Computed values

1. BaYbIn4 (space group P-6m2): DFT (PBE) formation energy from the elements -0.44 eV atom⁻¹
2. rhombohedral lithium silver arsenide Li₅AgAs₂ (space group R-3m, No. 166): hybrid DFT (HSE06) formation energy from the elements -0.64 eV atom⁻¹
3. monoclinic lithium tungsten oxide Li₂WO₄ (space group P2/c, No. 13): DFT (r2SCAN) formation energy from the elements -2.34 eV atom⁻¹; vs lab value: Li2WO4 (hexagonal, R-3): formation enthalpy -1603.7 kJ/mol (298 K)
4. trigonal yttrium aluminum carbide YAl₂C₂ (space group P-3m1, No. 164): DFT (r2SCAN) formation energy from the elements -0.42 eV atom⁻¹
5. trigonal Ga₂PSCl (space group P3m1, No. 156): r2SCAN+D4 formation energy from the elements -0.82 eV atom⁻¹
6. rhombohedral Pb₂Ge₁₀Te₁₁I₂ (space group R-3m, No. 166), without spin polarization: r2SCAN+rVV10 formation energy from the elements -0.13 eV atom⁻¹
7. NaPb2SbTe4 (space group Cm): r2SCAN+rVV10 formation energy from the elements -0.50 eV atom⁻¹
8. tetragonal nickel gallium aluminum silicide Ni₂GaAl₂Si (space group I-42d, No. 122): DFT (r2SCAN) formation energy from the elements -0.46 eV atom⁻¹
9. cubic barium niobium molybdenum oxide Ba₂NbMoO₆ (space group Fm-3m, No. 225): DFT (r2SCAN) formation energy from the elements -2.93 eV atom⁻¹
10. tetragonal barium titanium sulfide Ba₃TiS₅ (space group I4/mcm, No. 140): r2SCAN+rVV10 formation energy from the elements -2.22 eV atom⁻¹
11. Li2NiN (space group P6/mmm): r2SCAN+rVV10 formation energy from the elements -0.39 eV atom⁻¹
12. monoclinic K₂H(NH₂) (space group Cm, No. 8): HSE06+D3 formation energy from the elements -0.38 eV atom⁻¹
13. rhombohedral NaSbS₂ (space group R-3m, No. 166): DFT (r2SCAN) formation energy from the elements -0.74 eV atom⁻¹
14. tetragonal tantalum molybdenum telluride TaMoTe (space group P4/nmm, No. 129): vdW-DF3-opt2 formation energy from the elements -0.08 eV atom⁻¹
15. orthorhombic SnIBr (space group Imma, No. 74): r2SCAN+rVV10 formation energy from the elements -0.62 eV atom⁻¹
16. cubic sodium iridium lead hydride NaIrPbH₆ (space group F-43m, No. 216): DFT (r2SCAN) formation energy from the elements -0.22 eV atom⁻¹